- CsRbO(11-20) surface [R3m], d<sub>slab</sub> = 10.3 Å: DFT-PBEsol computed band gap E<sub>g</sub> 0.69 eV
- La4Sc [I4/mmm], (101) surface, 7.2 Å film: DFT (LDA) work function Φ 3.04 eV
- Y2RuIr3Si4 [P-4m2], Ge substituting for Si (site 2 of 3), 1 in 16: DFT-HSE06 density of states N(E) averaged over approximately E<sub>F</sub> ± 0.4 eV 0.375 states/eV per atom
- Au6Ag5Ge [C2/m], (010) surface, 8.6 Å film: DFT-PBEsol density of states N(E) averaged over approximately E<sub>F</sub> ± 0.2 eV 0.329 states/eV per atom